DFT results

Rh3Ti2Mg (space group P4/mmm) by PBEsol → basal-plane ρλ 11.26 10⁻¹⁶ Ω m², ρλ product along [001] 46.24 10⁻¹⁶ Ω m², Hill-averaged Poisson ratio 0.316, polycrystalline longitudinal sound velocity 5.586 km s⁻¹, v_t (polycrystal) 2.895 km s⁻¹, elastic-constant Debye temperature T_D 395.1 K
α-Ti (space group P63/mmc) by PBEsol → basal-plane ρλ 12.30 10⁻¹⁶ Ω m², ρλ product along [001] 9.786 10⁻¹⁶ Ω m²
AuPd2Sc (space group P4/mmm) by r²SCAN → basal-plane ρλ 40.63 10⁻¹⁶ Ω m², ρλ product along [001] 35.44 10⁻¹⁶ Ω m²
SnCuPdAg (space group I-4m2) by r²SCAN → basal-plane ρλ 9.339 10⁻¹⁶ Ω m², ρλ product along [001] 8.720 10⁻¹⁶ Ω m²
Zn2Cu3Sr (space group P6/mmm) by PBEsol → basal-plane ρλ 13.98 10⁻¹⁶ Ω m², ρλ product along [001] 7.057 10⁻¹⁶ Ω m², Hill-averaged Poisson ratio 0.318, polycrystalline longitudinal sound velocity 4.344 km s⁻¹, v_t (polycrystal) 2.243 km s⁻¹, elastic-constant Debye temperature T_D 295.1 K
Ti2GeN (space group R-3m) by PBEsol → basal-plane ρλ 8.625 10⁻¹⁶ Ω m², ρλ product along [001] 14.25 10⁻¹⁶ Ω m², Hill-averaged Poisson ratio 0.358, polycrystalline longitudinal sound velocity 6.415 km s⁻¹, v_t (polycrystal) 3.013 km s⁻¹, elastic-constant Debye temperature T_D 433.0 K
ScTiPt2 (space group P4/mmm) by PBEsol → basal-plane ρλ 6.439 10⁻¹⁶ Ω m², ρλ product along [001] 18.00 10⁻¹⁶ Ω m²
ZrTaV2Ge2 (space group P4mm) by PBEsol → basal-plane ρλ 13.89 10⁻¹⁶ Ω m², ρλ product along [001] 23.29 10⁻¹⁶ Ω m², Hill-averaged Poisson ratio 0.339
CuO (space group P42/mmc), +1.2% uniaxial deformation along [001] by PBEsol → basal-plane ρλ 15.84 10⁻¹⁶ Ω m², ρλ product along [001] 7.885 10⁻¹⁶ Ω m², strain-induced change in total energy 1.119 meV/atom, uniaxial stress (+ tensile, − compressive) 2.808 GPa
Pd, -1.6% uniaxial deformation along [111] by PBEsol → basal-plane ρλ 4.250 10⁻¹⁶ Ω m², ρλ product along [001] 3.498 10⁻¹⁶ Ω m², strain-induced change in total energy 2.276 meV/atom, uniaxial stress (+ tensile, − compressive) -3.333 GPa
ZnAu2Pt (space group I-4m2) by r²SCAN → basal-plane ρλ 14.89 10⁻¹⁶ Ω m², ρλ product along [001] 7.962 10⁻¹⁶ Ω m²
Ag2Pt (space group I4/mmm) by r²SCAN → basal-plane ρλ 7.894 10⁻¹⁶ Ω m², ρλ product along [001] 13.33 10⁻¹⁶ Ω m²